DFT results

* AlGeSe3 (space group R-3): r²SCAN+D4 net magnetic moment 0.00 μB/atom
* intermetallic Co2Ir3 (space group R-3m): r²SCAN net magnetic moment 0.00 μB/atom
* intermetallic CaAu3Sn2 (space group C2/m): r²SCAN net magnetic moment 0.00 μB/atom
* zirconium oxide (Zr4O) (space group R-3): r²SCAN+rVV10 net magnetic moment 0.00 μB/atom